DFT results

DFT-HSE06 run on tetragonal barium lead titanium oxide BaPbTi2O6 [P4mm] finished: calculated smallest valence-to-conduction band separation at the same k-point = 3.93 eV, bandgap calculated with spin–orbit coupling (SOC) = 3.19 eV, density ρ = 6.90 g/cc
DFT-r2SCAN run on K3BiAs6Se12 [P-3] finished: V/N = 30.1 Å³ per atom
r²SCAN+rVV10 run on triclinic silver indium niobium oxide AgIn16Nb15O48 [P1] finished: formation energy from the elements = -2.25 eV/atom
DFT-HSE06 run on tetragonal strontium copper fluoride SrCuF4 [I4/mcm] finished: static dielectric constant κ = 6.4
r²SCAN+rVV10 run on CaGe3Se4 [Pm] finished: formation energy from the elements = -0.70 eV/atom
r²SCAN+rVV10 run on rock-salt rubidium iodide finished: formation energy from the elements = -1.71 eV/atom [measured: formation enthalpy = -333.9 kJ/mol (B1, 298.15 K)]
r²SCAN+DMFT at 600 K with a fixed double counting, paramagnetic run on tetragonal Zr2FeGa8 intermetallic [P4/mmm], double counting: fixed, kelvin: 600 finished: E_g (DMFT, paramagnetic) = 0.0 eV, effective mass enhancement from dynamical mean-field theory = 1.12
RPBE run on tetragonal Cu3Be intermetallic [P4/mmm] finished: ΔE_S (RPBE) = -1.638 eV